First-principles data

Calculations on Ni5Pt3O12 (0001) [R3c, no. 161] (slab: large) with r2SCAN yield a NH3 adsorption energy (r2SCAN) of -1.21 eV.
With r2SCAN, we obtain for Ba3Al12Se20 (010) [Pmn21, no. 31] a NH3 adsorption energy (r2SCAN) of -1.48 eV.
With r2SCAN, we obtain for ScTaC2 (10-14) [R-3m, no. 166] (slab: large) a NH3 adsorption energy (r2SCAN) of -0.78 eV.
Calculations on Mg5InBi4 (0001) [P-3m1, no. 164] (slab: large) with r2SCAN yield a NH3 adsorption energy (r2SCAN) of -0.79 eV.
Calculations on Ru3IrB4 [P-6m2, no. 187] (slab: large) with r2SCAN yield a NH3 adsorption energy (r2SCAN) of -1.34 eV and a ΔEad(H2O) − ΔEad(NH3) from DFT with r²SCAN of 0.54 eV.
Calculations on CoNiSn3 (0001) [P3m1, no. 156] with r2SCAN yield a NH3 adsorption energy (r2SCAN) of -0.10 eV.
With r2SCAN, we obtain for Ni8Zn8B [I4/mmm, no. 139] (slab: large) (remark: −1.29 eV on another face) a NH3 adsorption energy (r2SCAN) of -1.00 eV.
With r2SCAN, we obtain for CuPt2Ru2IrO12 (010) [Cmmm, no. 65] (slab: large) a NH3 adsorption energy (r2SCAN) of -2.07 eV.
Calculations on Zr2MoBN2 (010) [Cmcm, no. 63] (slab: large) with r2SCAN yield a NH3 adsorption energy (r2SCAN) of -1.05 eV.
With r2SCAN, we obtain for the (100) surface of CaCu3Pt2Ru2O12 [Pmmn] (slab: large) a NH3 adsorption energy (r2SCAN) of -1.66 eV.
With r2SCAN, we obtain for Ir9Si5 [P-3m1, no. 164] (slab: large) (remark: −1.05 eV and −1.19 eV on other faces) a NH3 adsorption energy (r2SCAN) of -1.26 eV.